{"compound": "Al(C2H5)3F adsorbed on Al/Rh-terminated RhAl(110)", "method": "rev-vdW-DF2", "remark": "a bond is so stretched that an adsorbate may be little more than its pieces", "Al–F bond distance in the adsorbate [Å]": 1.86}